tetragonal (P42/nmc) ZrO2 with Ca on 3.12% of the cation sites and compensating vacancies on 1.56% of the O sites, clamped to the polar phase's (111) plane at +2% biaxial strain, in its own lowest orientation, one quasi-random Zr31CaO63 cell
functional: r²SCAN+rVV10
remark: the tetragonal cell is distorted, and is tetragonal only on average
density: 5.850 g/cm³
effective polar phonon frequency: 222 cm-1

InGaZnO4 in P2/m, N–F complex (N_O–F_O), cation-ordered cell, minimum-energy defect configuration for every charge state
functional: HSE06
remark: the pair may not be bound; the supercell may bias an open shell's anisotropy; not checked against measurements
slope of the formation energy with tensile biaxial strain in the (001) plane (charge +3, Fermi level at the valence band top): 107 meV/%
slope of the formation energy with tensile strain under uniaxial stress along [100] (charge +3, Fermi level at the valence band top): 5 meV/%

gas-phase dissociative ionization e⁻ + Si(OtBu)3 → Si(OtBu)2⁺ + OtBu + 2 e⁻
functional: r²SCAN-D4//ωB97X-D3(BJ)
remark: not checked against measurements
thermochemical threshold energy at 0 K: 10.63 eV

an isolated pair of neutral Co and Ta atoms, lowest electronic state found, the interaction energy over the bare nuclei's repulsion
functional: scalar-relativistic r²SCAN
remark: not checked against measurements
screening function (0.3 Å apart): 0.114
screening function (0.35 Å apart): 0.0876
screening function (0.4 Å apart): 0.0674
screening function (0.45 Å apart): 0.0527
screening function (0.5 Å apart): 0.0418
screening function (0.6 Å apart): 0.0268